First-principles data

DFT (r2SCAN) gives trigonal Hf₃IrZn₂ (P3̄m1) a bulk elastic modulus of 153 GPa. DFT (r2SCAN) gives Sc2MgIn2 (P4/mbm) a bulk elastic modulus of 64 GPa. r²SCAN+rVV10 predicts that monoclinic Ba₂InSe₄ (P2₁/m) has a bulk elastic modulus of 36 GPa. DFT (r2SCAN) gives Ti4AsN2S (P-6m2) a bulk elastic modulus of 192 GPa. DFT (r2SCAN) gives hexagonal HfRhSn (P6̄2m) a bulk elastic modulus of 163 GPa. r²SCAN+rVV10 gives monoclinic C₁₂H₁₀Br₂FeN₂O₆ (P2₁/c) a bulk elastic modulus of 26 GPa. DFT (r2SCAN) gives hexagonal Sr₃Ga₂Al₃ (P6₃/mmc) a bulk elastic modulus of 45 GPa. DFT (r2SCAN) gives tetragonal ordered Mg₁.₅Zn₀.₅Au (P4/mmm) a bulk elastic modulus of 78 GPa. DFT (r2SCAN) predicts that tetragonal CaLa₂Sn₂ (P4/mbm) has a bulk elastic modulus of 51 GPa. DFT (r2SCAN) gives monoclinic TaWSi₄ (C2/m) a bulk elastic modulus of 212 GPa. r²SCAN+rVV10 gives rhombohedral MnTiTe₃ (R3̄) a bulk elastic modulus of 49 GPa. r²SCAN+U gives rhombohedral NiSc₂SnO₆ (R3) a bulk elastic modulus of 184 GPa.